First-principles data

| crystal | symmetry | method | result |
|---|---|---|---|
| Tl2ZnCl4 | P21/m | r2SCAN+rVV10 | nearest neighbours (Zn–Cl) 2.24 Å; nearest neighbours (Tl–Cl) 3.12 Å |
| BaLaBi2Se6 | P21/c | r2SCAN+rVV10 | nearest neighbours (Se–Se) 2.44 Å; nearest neighbours (Bi–Se) 2.72 Å; nearest neighbours (La–Se) 3.04 Å; nearest neighbours (Ba–Se) 3.24 Å |
| NdAg2Si2 | I4/mmm | DFT (r2SCAN) | nearest neighbours (Si–Si) 2.32 Å; nearest neighbours (Ag–Si) 2.60 Å; nearest neighbours (Nd–Si) 3.21 Å |
| Hf2TiNbO | P4/mmm | DFT (r2SCAN) | nearest neighbours (Ti–O) 2.02 Å; nearest neighbours (Hf–O) 2.25 Å; nearest neighbours (Hf–Nb) 3.03 Å |
| Zr2TiRu3 | P4/mmm | DFT (r2SCAN) | nearest neighbours (Ti–Ru) 2.71 Å; nearest neighbours (Zr–Ru) 2.80 Å |
| Y3NS2 | P-3m1 | DFT (r2SCAN) | nearest neighbours (Y–N) 2.49 Å; nearest neighbours (Y–S) 2.73 Å |
| Sr2Ga2Al | C2/m | DFT (r2SCAN) | nearest neighbours (Ga–Ga) 2.51 Å; nearest neighbours (Ga–Al) 2.55 Å; nearest neighbours (Sr–Ga) 3.31 Å |
| Ta5Mn4Rh | P4/mmm | DFT (r2SCAN) | nearest neighbours (Ta–Mn) 2.61 Å; nearest neighbours (Ta–Rh) 2.78 Å |
| KNpO2(CO3) | P63/mmc | DFT (r2SCAN) | nearest neighbours (C–O) 1.28 Å; nearest neighbours (Np–O) 1.82 Å; nearest neighbours (K–O) 3.01 Å |
| RbTmMo2O8 | C2/c | DFT (r2SCAN) | nearest neighbours (Mo–O) 1.75 Å; nearest neighbours (Tm–O) 2.24 Å; nearest neighbours (Rb–O) 2.77 Å |
| ScPd2 | Pnma | DFT (r2SCAN) | nearest neighbours (Sc–Pd) 2.73 Å |
| Rb4Ce3PuTe8 | R-3m | r2SCAN+rVV10 | nearest neighbours (Pu–Te) 3.18 Å; nearest neighbours (Ce–Te) 3.21 Å; nearest neighbours (Rb–Te) 3.64 Å |